formula & space group & case & theory & remark & result \\
\hline
α-AlF3 & - & Al-site In, Δμi = 0 for all elements, relative to the elemental phases & rev-vdW-DF2 with HSE06 band edges & not converged with the cell's size; not checked against measurements & formation energy (EF = Eg/2) 4.97 eV; favoured charge state with the Fermi energy at the middle of the band gap 0.00 e \\
an O vacancy near the interface of amorphous HfO2 on amorphous InGaZn4O7 & - & 0.2 Å into the amorphous HfO2 from interface 1, at a site bonded to 2 Hf + 1 Zn & DFT-HSE06 & one site in one model; one charge is only metastable; the defect moves or rebonds away from this site; a lower structure may be missing; this method missed its lab check & E(+2/0) − EV, with EV of amorphous InGaZn4O7 4.56 eV; E_CBM(a-InGaZn4O7) − ε(+2/0) -2.09 eV; E(+2/0) − EV, with EV of amorphous HfO2 4.27 eV; E_CBM(a-HfO2) − ε(+2/0) 1.28 eV \\
PtLa & Cmcm, No. 63 & - & RPBE & not checked against measurements & ρ₀λ product along a (constant mean free path approximation) 12.1 ×10⁻¹⁶ Ω m²; ρλ along the b axis at constant λ 17.0 ×10⁻¹⁶ Ω m²; ρ₀λ product along c (constant mean free path approximation) 8.96 ×10⁻¹⁶ Ω m²; ρλ averaged over directions at constant λ 11.8 ×10⁻¹⁶ Ω m² \\
gas-phase protolysis Rh(EtCp)(CO)2 + HI → RhI(CO)2 + EtCpH & - & EtCpH: 1-ethylcyclopentadiene & ωB97M-V//ωB97X-D3(BJ) & this method missed its lab check on activation energies & H(TS) − H(separated reactants) at 298 K on the singlet (S = 0) surface 76.4 kJ/mol \\
an interstitial O2 molecule in amorphous In-Ga-Zn oxide (In:Ga:Zn = 2:1:2) & - & at a site beside a void where it rests at charge 0 as a triplet O2 molecule, with O bonded to Zn at 2.35 Å, and O bonded to In at 2.56 Å & HSE06 (relaxed in HSE06) & a learned potential made the glass; not checked against measurements, and a related check on crystals missed; one site in one model & U_eff 0.17 eV \\
wurtzite AlN with Sr on 8.33% of the cation sites and Hf on 8.33% of the cation sites & - & stress-free, one quasi-random Al40Sr4Hf4N48 cell, single domain & DFT-r2SCAN & not checked against measurements & C11 316 GPa; C12 132 GPa; C13 110 GPa; C33 296 GPa; C44 96 GPa \\
gallium-doped wurtzite Zn0.67Mg0.33O (12.5% of the cation sites) with 6.25% compensating cation vacancies & - & no applied stress, one SQS realization with cell contents Zn23Mg16Ga6O48 & DFT (LDA) & the same calculation in r2SCAN+rVV10 missed its lab check & ε∞ perpendicular to c 3.82; ε∞ parallel to c 3.89 \\
Ir(111) slab with a CO adsorbate layer & - & cell cross-section 1.03 nm^2 & rev-vdW-DF2 & - & E_ads per adsorbate at 1.0 nm⁻² (average, negative = bound) -2.18 eV; E_ads per adsorbate at 3.9 nm⁻² (average, negative = bound) -2.17 eV; E_ads per adsorbate at 5.8 nm⁻² (average, negative = bound) -2.11 eV; E_ads per adsorbate at 7.8 nm⁻² (average, negative = bound) -2.04 eV; E_ads per adsorbate at 9.7 nm⁻² (average, negative = bound) -1.94 eV; E_ads per adsorbate at 11.6 nm⁻² (average, negative = bound) -1.81 eV \\